Simulation summary

[In(C$_2$H$_3$O$_3$)(H$_2$O)$_4$]²⁺ dissolved in water, octahedral, singlet, ligand bound by 1 alcohol OH and 1 carboxyl O, protonated at coordinated alcohol O; ligand, in any protonation state: glycolate by B3LYP-D4/C-PCM with 12 explicit outer waters → d$_{av}$(In–O_carboxyl) 2.153 Å, mean bond length from In to the ligand's alcohol OH 2.196 Å, mean bond length ⟨In–O$_w$⟩ 2.204 Å, number of H-bonds donated by the solute to the outer waters 9, number of HOH···solute hydrogen bonds from the outer waters 3
clean Ru(0001) surface, H2O adsorbed on a full inhibitor layer of hexafluoroacetylacetone (enol) (bound by Hhfac → C5HO2F6* + ½ H2; 2.5 per nm²), 10 Pa gas pressure, 1.57 nm² cell by transition-state theory on r2SCAN+rVV10 (remark: this method missed its lab check on layers' densities and losses; includes a rearrangement of the surface) → base-10 logarithm of the equilibrium fractional coverage of the intact adsorbate at 250 °C, without reactions -5.7
transition state in the aqueous cleavage of the Si-Si bond of SiH3-SiH3 (a cluster model of silicon) by HF with acetic acid, 3 further explicit waters, etchant at 1 mol/L, its parts already together, direct path with no adduct; at this point: Si-F forms, Si-Si breaks and 4 H transfers by B3LYP-D4/C-PCM → Si–Si distance to the leaving group 3.306 Å, unsigned wavenumber of the imaginary mode 198 cm⁻¹, Si···F distance for the bond being formed 1.666 Å, angle between the forming bond and the leaving-group bond 166 deg
monoclinic hafnium oxide (P2$_1$/c), H-F pair (H$_{i}$–F$_{O}$), at the O site with 3 Hf neighbors (average distance 2.08 Å), spin moment 1 μB in the +1 charge state and 0 μB in the 0 charge state, with the +1 charge state in a metastable structure by DD-r2SCAN (remark: one charge is never the lowest (negative U)) → E(+/0) - E$_{VBM}$ 2.69 eV, E$_{CBM}$ - E(+/0) 3.89 eV
Mo deposition on an Mo(110) substrate by thermal ALD with sequential exposures to MoO$_2$I$_2$ and then N$_2$H$_4$, doses: 10 Pa for 2 s then 100 Pa for 10 s, with 5 s purges by a mean-field microkinetic model on rev-vdW-DF2 (worse than guessing on published processes) (remark: this model missed its lab check; saturation is unsure, as dense layers rebuild the surface; no growth of Mo, with solid MoN favoured; that may be false, as this functional puts deposition too far uphill) → net Mo deposition per ALD cycle at 300 °C 0.00 atoms/nm², net Mo deposition per ALD cycle at 400 °C 0.00 atoms/nm²
hexagonal Laves phase LuOs$_2$ by r²SCAN (remark: not checked against measurements) → specific Sharvin conductance, (0001) plane 0.926 ×10¹⁵ S/m², specific Sharvin conductance, (10$\bar{1}$0) plane 0.513 ×10¹⁵ S/m², specific Sharvin conductance, (11$\bar{2}$0) plane 0.525 ×10¹⁵ S/m², specific Sharvin conductance, (10$\bar{1}$1) plane 0.682 ×10¹⁵ S/m², direction-averaged specific Sharvin conductance 0.709 ×10¹⁵ S/m²
amorphous In-Ga-Zn-O (In:Ga:Zn = 3:1:1), 14 Ga atoms, pristine structure from quench run 4 by r²SCAN (remark: not checked against measurements; a learned potential made the glass) → mean initial-state Ga 1s BE shift of the 12 atoms with 4 O nearest neighbors (vs. the overall Ga mean) 0.04 eV
4H-silicon carbide, Pt atom occupying a C lattice site, 4H, C(k) site, q = +2, defect concentration 1×10²⁰ cm⁻³, free-carrier scattering neglected, directionally averaged by r2SCAN + T-matrix and Boltzmann transport (remark: this method missed its lab check on dopants that give free carriers; the defect's scattering is probably a little low) → lattice thermal conductivity (T = 300 K, boundary mean free path Λ$_b$ = 20 nm) 23.7 W/(m·K), lattice thermal conductivity (T = 300 K, boundary mean free path Λ$_b$ = 100 nm) 48.4 W/(m·K), lattice thermal conductivity (T = 300 K, boundary mean free path Λ$_b$ = 1000 nm) 74.4 W/(m·K)
hydroxylated (101) surface of α-cristobalite SiO$_2$, 4.9 OH nm⁻², all single silanols, reaction O-Sn(NMe2)3* + H → O-Sn(NMe2)2* + HNMe2 (ligand's removal by a hydrogen atom; following O-H* + Sn(NMe2)4 → O-Sn(NMe2)3* + HNMe2; the grafted Sn is bonded to one O of the surface), surface supercell of 1.63 nm² by HSE06-D3(BJ)//r2SCAN+rVV10 with a CCSD(T) cluster correction (remark: not checked against measurements; the surface has already gained unpaired spins) → binding energy before reaction (negative if bound) -0.72 eV
interstitial Cl in amorphous In-Zn oxide (In:Zn = 1:5), at a site where it rests at charge -1 as a chloride ion, with Cl bonded to Zn at 2.35 Å, Zn at 2.52 Å, Zn at 2.61 Å, Fermi level at the conduction band minimum, against ½Cl2 by r²SCAN (remark: a learned potential made the glass; not checked against measurements; one site in one model) → energy required to form the defect in charge state -1 -0.65 eV
a-Ga$_2$O$_3$, O atom (bonded to 3 Ga; 2.80 Å from the defect) at an O vacancy holding one H (charge +1; as H on metal; the missing O was bonded to 3 Ga; nearest metals Ga at 1.7 Å, Ga at 1.8 Å, Ga at 2.4 Å, Ga at 3.0 Å and Ga at 3.1 Å) by HSE06 on r2SCAN geometries (remark: such values missed their lab check; a learned potential made the glass; includes a lasting rearrangement of the glass) → ¹⁷O quadrupole coupling C_Q (eQV_zz/h) 6.66 MHz
aqueous cleavage of the Ge-Si bond of Ge(OSiH3)(SiH3)2-SiH3 (a cluster model of SiGe under its native oxide) by water, direct mechanism in pure water, no adduct, 3 extra explicit H2O by LC-ωPBE-D3(BJ)/SMD//B3LYP-D4 (remark: this method missed its lab check; the change with temperature is unreliable; ωB97M-V's barriers for Ge and SiGe are far above those from measured etch rates) → log10(k$_{Eyring}$/s⁻¹) per bond at 80 °C in pure water -14.1, log10(k$_{Eyring}$/s⁻¹) per bond at 160 °C in pure water -10.6
sinoite (disilicon dinitride oxide), H-Al pair (H$_{i}$–Al$_{Si}$), charge 0, atom: O with 1 Si at 1.59 Å and 1 Al at 1.70 Å, 1.7 Å from the defect by r²SCAN → net Bader charge on O in the ground state -1.63 e, change in O Bader charge relative to the perfect crystal 0.01 e
initially clean cubic TaN(100) after adsorption of 15.6 Cl atoms per nm², removal of one surface atom as TaCl(g), cell area 0.77 nm² by RPBE//r2SCAN+rVV10 (remark: not checked against measurements; a rebuilt layer, which a real surface needn't reach; an upper bound; r2SCAN+rVV10's magnetism here may be an artefact; the slab may be too thin; the starting surface has a lower form) → E$_{removal}$ (easiest site found, any ligands from the surface) 6.44 eV
β-Si$_3$N$_4$(0001) with NH$_2$ and NH coverages of 6.0 and 6.0 nm⁻², gain peak (mostly the antisymmetric C-H stretch of CH3 bonded to C) in the infrared difference spectrum (after less before, reacting groups only, field normal to the surface, 20 cm-1 line width) of the step N-H* + Hf(MeCp)2Me(OMe) → N-Hf(MeCp)2(OMe)* + CH4, simulation cell of 1.5 nm² by r2SCAN+rVV10 (remark: such values missed their lab check in r2SCAN+rVV10; the product may have lower forms) → harmonic normal-mode frequency 3103 cm⁻¹
Si(100)-(2×1) surface with one OH and one H per dimer and all OH groups aligned on one side of the row, full inhibitor layer of (dimethylamino)trimethylsilane (bound by SiMe3(NMe2) + H* → SiC3H9* + C2H7N), 1.18 nm² periodic slab, molecular surface concentration 3.4 nm⁻² by ωB97M-V//r2SCAN+rVV10 (remark: r2SCAN+rVV10 missed its lab check on layers' densities and losses) → mean ΔE$_r$ per molecule -0.99 eV, reaction energy of putting back the most weakly held molecule -1.07 eV
interstitial O in amorphous InGaZnO4 (cooled at 3 K/ps), charge -1, with O bonded to Ga at 1.91 Å, Ga at 2.10 Å, In at 2.19 Å, In at 2.28 Å by r²SCAN (remark: a learned potential made the glass) → Bader charge on that O atom -1.32 e
CHNH$_2$* → CHNH* + H* on W(110) by harmonic transition-state theory on RPBE//rev-vdW-DF2 → decadic logarithm of the forward rate coefficient in s⁻¹ at 200 °C 5.8, decadic logarithm of the forward rate coefficient in s⁻¹ at 300 °C 7.1, decadic logarithm of the forward rate coefficient in s⁻¹ at 400 °C 8.0, log10 of the reverse rate coefficient in s⁻¹ per surface site at 300 °C, for unit coverages of the reacting species -3.5
anatase TiO2 with 2 In for Ti and 1 W for Ti in 8 formula units, lowest arrangement found, stress-free, space group P1, the ideal anatase cell's axes a ≤ b by DFT-LDA (remark: not checked against measurements) → cell length a 3.796 Å, unit-cell edge length b 3.819 Å, c 9.937 Å, volume per formula unit 36.01 Å^3, maximum absolute deviation of the lattice angles α, β, γ from 90° 0.5 deg
HCl-induced Ge–N bond rupture in the oxidized germanium nitride surface model Ge(OH)$_3$-NHGe(OH)$_3$ under aqueous conditions, 3 additional explicit water molecules, 1 M preassociated etchant, associative pathway by ωB97M-V/SMD//B3LYP-D4 (remark: this method missed its lab check) → gas-phase electronic contribution to ΔG‡ at 25 °C 21.0 kJ mol⁻¹, ΔΔG‡_solv (continuum model, 25 °C) 1.0 kJ mol⁻¹, ZPE contribution to ΔG‡ at 25 °C -2.1 kJ mol⁻¹, thermal enthalpy term ΔH‡_therm of the Gibbs energy of activation at 25 °C -2.3 kJ mol⁻¹, entropic contribution (−TΔS‡) to the Gibbs free energy of activation at 25 °C 7.8 kJ mol⁻¹
the reaction Pt(CO)2* → Pt(CO)* + CO* on Si-terminated PtSi(011) (axes b < a < c) by optB88-vdW//rev-vdW-DF2 (remark: this method puts whole depositions too far uphill) → ΔE of reaction with adsorbates at infinite separation 0.30 eV
NiAl (Pm-3m), free-standing 0.4 nm thick (110) film, 2 atomic layers, 300 K, current along [1-10] by r²SCAN (remark: not checked against measurements) → G$_{ball}$/W 7.34 G₀/nm, Sharvin conductance per unit area 1.40 ×10¹⁵ S/m², area-normalized ballistic conductance relative to bulk 1.37, fraction of bulk conductivity at the same constant scattering time 1.39
HfF4(100), reaction Hf(OCH3)4* → Hf vacancy + Hf(OCH3)4(g) at a top Hf atom (originally bonded to 6 F), 1.52 nm² cell by HSE06-D3(BJ)//r2SCAN+rVV10 (remark: not checked against measurements; a state may be metastable) → energy to desorb the etch product 3.82 eV
TiSi$_2$ (titanium disilicide) (Fddd), randomly located nitrogen interstitial defects (N_i), c = 11.9/100 per lattice site by LDA on PBEsol geometries (remark: a cell changed shape, which a film might not allow) → density of states at the Fermi level 0.43 states/(eV atom)
w-GaN:Gd with Gd at 16.7% of cation sites, (0001) growth plane, +2% biaxial strain, one quasi-random Ga$_{40}$Gd$_8$N$_{48}$ simulation cell, free of domain walls by GGA-PBEsol (remark: not checked against measurements) → C$_{11}$ 248 GPa, C$_{12}$ 105 GPa, C$_{13}$ 98 GPa, C$_{33}$ 246 GPa, C$_{44}$ 76 GPa
Si(OH)$_2$-Si bond cleavage on model Si(100) (edge of a Si10 cage, H caps, etching species: HF, solvent: water), 3 extra explicit H2O, [etchant] = 1 M, associative pathway by LC-ωPBE-D3(BJ)/SMD//B3LYP-D4 (remark: this method missed its lab check; the change with temperature is unreliable; the vibrations don't confirm a saddle) → decadic logarithm of the Eyring–Polanyi rate per bond in s⁻¹ at 80 °C with etchant at 1 mol dm⁻³ -0.4
AlN (aluminum nitride) (P6$_3$mc), wurtzite, uniaxial tension along [0001], all other stress components relaxed by r²SCAN (remark: not checked against measurements) → critical engineering strain ε$_c$ at peak tensile stress 15.8 %
Pca21-phase HfO$_2$ doped with 12.5% Gd and 6.25% Ge (cation-site basis) and containing 3.12% compensating O vacancies (O-site basis), stress-free, Hf$_{26}$Gd$_4$Ge$_2$O$_{62}$ SQS supercell, one configuration by r2SCAN+rVV10 → average effective coordination number of Gd 6.7, mean bond distance of Gd to its bonded neighbours 2.316 Å, average effective coordination number of Hf 6.4, mean bond distance of Hf to its bonded neighbours 2.121 Å, average effective coordination number of Ge 4.5, mean bond distance of Ge to its bonded neighbours 1.826 Å
gaseous GeMe3(dmae), name: (2-dimethylaminoethoxy)trimethylgermane by ωB97X-D3(BJ) → ZPE correction 6.968 eV
amorphous gallium zinc oxide with an atomic Ga:Zn ratio of 2:1, Ga atom (with a share of the trapped electrons; neighbours O at 1.85, 1.87 and 1.98 Å; nearest metal Ga at 2.60 Å; 1.66 Å from the defect) at an O vacancy (charge 0; the missing O was bonded to 2 Ga and 1 Zn; nearest metals Ga at 1.5 Å, Ga at 1.7 Å, Zn at 2.2 Å, Ga at 3.2 Å and Ga at 3.3 Å) by HSE06 on r2SCAN geometries (remark: such values missed their lab check; a learned potential made the glass) → quadrupole interaction constant C_Q of the ⁷¹Ga nucleus 24.4 MHz, electric-field-gradient (EFG) asymmetry η 0.52
homogeneous gas-phase protolytic reaction between SiCl$_4$ and CH$_3$CH(CH$_3$)OH producing SiCl$_3$OCH(CH$_3$)$_2$ and HCl by ωB97X-D3(BJ) → molar reaction entropy Δ$_r$S at T = 298 K and p = 1 bar -17.3 J/(mol K), zero-point energy difference (products minus reactants) -9.4 kJ mol⁻¹
amorphous In-Ga-Zn oxide (In:Ga:Zn = 2:1:1), O atom (bonded to 1 Ga and 2 Zn; 3.32 Å from the defect) at interstitial H (charge -1; as a hydroxyl; nearest metals Zn at 2.5 Å, Zn at 2.6 Å, In at 2.6 Å, In at 2.8 Å and Ga at 2.8 Å) by HSE06 on r2SCAN geometries (remark: such values missed their lab check; a learned potential made the glass; metals trap two of the electrons, and in HSE06 such forms are almost never as stable as charge +1; includes a lasting rearrangement of the glass) → ¹⁷O quadrupole coupling C_Q (eQV_zz/h) 4.14 MHz